reaction Cu(hfac)* → Cu(CF3C(O)CC(CF3)O)* + H* on Al/Cu-terminated θ-CuAl2(101), hfac: hexafluoroacetylacetonate | rev-vdW-DF2 (remark: the barrier may be too low, as DFT didn't follow the whole path) | carbon-hydrogen distance in the activated complex (bond being broken) 1.53 Å | magnitude of the imaginary vibrational wavenumber at the saddle point, slab kept rigid 1131 cm^-1 | net adsorbate charge at the transition state from Bader analysis -2.90 e | ZPE correction to E_a,fwd -0.21 eV
cyclo[CH(O)CHCHCHCH](ads) + O(ads) → cyclo[CCHCH(O)CHCH](ads) + OH(ads) on Rh(100) | rev-vdW-DF2 | carbon-hydrogen distance in the activated complex (bond being broken) 1.40 Å | transition-state H–O distance for the bond being formed 1.33 Å | magnitude of the imaginary vibrational wavenumber at the saddle point, slab kept rigid 1651 cm^-1 | net adsorbate charge at the transition state from Bader analysis -1.30 e | ZPE correction to E_a,fwd -0.15 eV
the reaction HCHO* → HCO* + H* on Ru(0001) precovered with 2.9 tmm per nm², 1.02 nm² cell, tmm: trimethylenemethane | rev-vdW-DF2 | carbon-hydrogen distance in the activated complex (bond being broken) 1.62 Å | magnitude of the imaginary vibrational wavenumber at the saddle point, slab kept rigid 665 cm^-1 | net adsorbate charge at the transition state from Bader analysis -0.69 e | ZPE correction to E_a,fwd -0.10 eV
the reaction CH3* → CH2* + H* on Si-terminated tetragonal MoSi2(112) precovered with 6.5 CH3 per nm², 1.24 nm² cell | rev-vdW-DF2 (remark: the layer has a lower arrangement that the search missed; the surface itself rearranges; the layer rearranges into a higher form than its reference, and a lower one may exist; may include a further rebuilding of the surface) | carbon-hydrogen distance in the activated complex (bond being broken) 1.61 Å | magnitude of the imaginary vibrational wavenumber at the saddle point, slab kept rigid 782 cm^-1 | net adsorbate charge at the transition state from Bader analysis -1.14 e | ZPE correction to E_a,fwd -0.13 eV